Calculated properties

Task: estimate the r²SCAN+rVV10 result for anatase TiO₂:Zn,Sb (1 Zn and 2 Sb at Ti sites, 16-formula-unit cell) (minimum-energy configuration among those examined, at zero applied stress) (remark: this method missed its lab check; the rutile cell can't hold a distortion that may lower it; these methods wrongly put other TiO2 phases below rutile).
Answer: energy relative to rutile 55.3 meV per formula unit

Q: What does r²SCAN+rVV10 give for (Zn, W) co-doped TiO₂ in the α-PbO₂ structure (1 Zn and 1 W on Ti sites per 16 f.u.) (minimum-energy configuration among those examined, at zero applied stress) (remark: this method missed its lab check; these methods wrongly put other TiO2 phases below rutile; the α-PbO2-type cell's phonons weren't tested)?
A: The energy relative to rutile is -13.2 meV per formula unit.

Q: What does DFT-PBEsol give for α-PbO2-type TiO2 with 1 Ga for Ti and 1 Cl for O in 16 formula units (lowest arrangement found, stress-free) (remark: the same calculation in r2SCAN+rVV10 missed its lab check; the rutile cell can't hold a distortion that may lower it; these methods wrongly put other TiO2 phases below rutile; the α-PbO2-type cell's phonons weren't tested)?
A: The energy relative to rutile is -1.0 meV per formula unit.

Task: estimate the DFT-PBEsol result for α-PbO2-type TiO2 with 1 Mg for Ti and 2 Sb for Ti in 16 formula units (lowest arrangement found, stress-free) (remark: the same calculation in r2SCAN+rVV10 missed its lab check; the rutile cell can't hold a distortion that may lower it; these methods wrongly put other TiO2 phases below rutile; the α-PbO2-type cell's phonons weren't tested).
Answer: energy relative to rutile -8.8 meV per formula unit

Q: What does r²SCAN+rVV10 give for anatase TiO₂:In,W (2 In and 1 W at Ti sites, 16-formula-unit cell) (minimum-energy configuration among those examined, at zero applied stress) (remark: this method missed its lab check; the rutile cell can't hold a distortion that may lower it; these methods wrongly put other TiO2 phases below rutile)?
A: The energy relative to rutile is 33.7 meV per formula unit.

Task: estimate the DFT-PBEsol result for anatase TiO₂:Y,Sb (1 Y and 1 Sb at Ti sites, 16-formula-unit cell) (minimum-energy configuration among those examined, at zero applied stress) (remark: the same calculation in r2SCAN+rVV10 missed its lab check; the rutile cell can't hold a distortion that may lower it; these methods wrongly put other TiO2 phases below rutile).
Answer: energy relative to rutile -39.0 meV per formula unit

Q: What does DFT (LDA) give for brookite TiO2 with 2 Ca for Ti and 2 O vacancies in 8 formula units (minimum-energy configuration among those examined, at zero applied stress) (remark: the same calculation in r2SCAN+rVV10 missed its lab check; the rutile cell is probably only metastable; the rutile cell is partly reconstructed; the brookite cell is probably only metastable; the brookite cell is partly reconstructed; these methods wrongly put other TiO2 phases below rutile; the brookite cell's phonons weren't tested)?
A: The energy relative to rutile is -142.3 meV per formula unit.

Q: What does r²SCAN+rVV10 give for α-PbO₂-type TiO₂ with 3 V and 1 Li both substituting for Ti per 16 formula units (minimum-energy configuration among those examined, at zero applied stress) (remark: this method missed its lab check; these methods wrongly put other TiO2 phases below rutile; the α-PbO2-type cell's phonons weren't tested)?
A: The energy relative to rutile is -20.9 meV per formula unit.